Calculated properties

## a-Si3N4 with 4.3 NH2/nm² and 4.3 NH/nm², etch step (*N)2SiF2 + HF(g) + NH3(g) → (*N)SiF3 + *NH + NH3(g) (HF breaking the Si-N back bond, with NH3 as the proton's relay; once the site has reacted with 1 HF), cleavage of the 1.75 Å bond of the Si initially coordinated by F at 1.59 and 1.61 Å and N at 1.73 and 1.75 Å, cell area 1.16 nm²
transition-state theory on r2SCAN+rVV10 results
remark: this method missed its lab check on barriers; a lower path may exist; a proton is already shared or passed in the adsorbed state; its edge-sharing tetrahedra may be unusually reactive; one patch of a glass that a learned potential made; one site of one small amorphous model; the surface is metastable, as it has a lower form
log10 of the rate constant of crossing the barrier in s⁻¹ (from the adsorbed state, 250 °C): -1.4
log10 of the rate constant of crossing the barrier in s⁻¹ (from the adsorbed state, 600 °C): 3.9

## Ge(111), with one H on each top Ge atom, etch step (*Ge)3Ge(OH) + H2O(g) + H2O(g) → (*Ge)2Ge(OH)2 + *GeH + H2O(g) (H2O breaking the Ge-Ge back bond, with a second H2O as the proton's relay), 1.25 nm² cell
transition-state theory on r2SCAN+rVV10 results
remark: this method missed its lab check on barriers
log10 of the rate constant of crossing the barrier in s⁻¹ (from the adsorbed state, 25 °C): -30.0
log10 of the rate constant of crossing the barrier in s⁻¹ (from the adsorbed state, 250 °C): -12.4
log10 of the rate constant of crossing the barrier in s⁻¹ (from the adsorbed state, 600 °C): -3.0

## OH-terminated α-cristobalite SiO2(101), 4.9 single SiOH/nm², reaction O-H* + SbCl3 → O-SbCl2* + HCl (first ligand exchange), A = 1.63 nm² per surface cell
transition-state theory on HSE06-D3(BJ)//r2SCAN+rVV10 results
remark: r2SCAN+rVV10 missed its lab check on barriers; the products lie above the transition state; this method's largest rise lies between other states
log10 of the rate constant of crossing the barrier in s⁻¹ (from the adsorbed state, 300 °C): 6.6
log10 of the rate constant of crossing the barrier in s⁻¹ (from the adsorbed state, 400 °C): 7.3

## (2×1) Si0.5Ge0.5(100) with one fluorine atom chemisorbed on each atom of the surface dimers, etch step (*Si)SiF3 + *Ge-F → *Si-*Ge + SiF4(g), where the two that stay were already bonded before the step (SiF4 leaving, with a neighbour's F; once the site has reacted with 2 F2), at the Si initially coordinated to three F (1.56, 1.58, 1.60 Å) and one Si (2.33 Å), cleavage of its 2.33 Å bond, 1.22 nm² surface cell
transition-state theory on rev-vdW-DF2//r2SCAN+rVV10 results
remark: r2SCAN+rVV10 missed its lab check on barriers; one random arrangement of the alloy
log10 of the rate constant of crossing the barrier in s⁻¹ (25 °C): -2.1
log10 of the rate constant of crossing the barrier in s⁻¹ (250 °C): 4.3
log10 of the rate constant of crossing the barrier in s⁻¹ (600 °C): 7.6

## clean Si(111)-(2×2) with adatoms, reaction In(CH3)3(g) → In(CH3)2* + CH3* (dissociative adsorption; In(CH3)2 goes to the Si rest atom and CH3 to the Si adatom) at an adatom and the nearest rest atom (bare Si and bare Si), A = 1.54 nm² per surface cell
transition-state theory on RPBE//r2SCAN+rVV10 results
remark: r2SCAN+rVV10 missed its lab check on barriers
log10 of the rate constant of crossing the barrier in s⁻¹ (from the adsorbed state, 400 °C): 12.1